Computed values

[HSE06] SnCaSr (space group #11): calculated direct gap E_g^dir = 0.70 eV, calculated SOC-corrected band gap = 0.62 eV, calculated lowest direct bandgap including spin-orbit interaction = 0.62 eV
[HSE06] AgICl (space group #12): calculated direct gap E_g^dir = 0.50 eV, calculated SOC-corrected band gap = 0.14 eV, calculated lowest direct bandgap including spin-orbit interaction = 0.38 eV
[HSE06] BaGeF (space group #166): calculated direct gap E_g^dir = 0.09 eV, calculated SOC-corrected band gap = 0.08 eV, calculated lowest direct bandgap including spin-orbit interaction = 0.08 eV
[HSE06] NH4AlCl4 (space group #88): calculated direct gap E_g^dir = 6.73 eV, calculated SOC-corrected band gap = 6.72 eV
[HSE06] Sr2CuUO6 (space group C2/m): calculated direct gap E_g^dir = 3.25 eV, calculated SOC-corrected band gap = 3.12 eV
[HSE06] Gd3LaS6 (space group #11): calculated direct gap E_g^dir = 1.88 eV
[HSE06] PdThTe2 (space group P3m1): calculated direct gap E_g^dir = 1.87 eV, calculated SOC-corrected band gap = 1.19 eV, calculated lowest direct bandgap including spin-orbit interaction = 1.83 eV
[r2SCAN] PdBi2O4 (space group #61): calculated direct gap E_g^dir = 1.30 eV, calculated SOC-corrected band gap = 1.23 eV
[HSE06] PbRb4O3 (space group #61): calculated direct gap E_g^dir = 3.22 eV, calculated SOC-corrected band gap = 3.18 eV, calculated lowest direct bandgap including spin-orbit interaction = 3.22 eV
[r2SCAN] La2NTeF (space group #119): calculated direct gap E_g^dir = 2.33 eV, calculated SOC-corrected band gap = 2.04 eV
[r2SCAN] HfRuTe (space group F-43m): calculated direct gap E_g^dir = 0.49 eV, calculated SOC-corrected band gap = 0.48 eV
[HSE06] Pd(NO3)2·2H2O (space group #14): calculated direct gap E_g^dir = 3.91 eV, calculated SOC-corrected band gap = 3.85 eV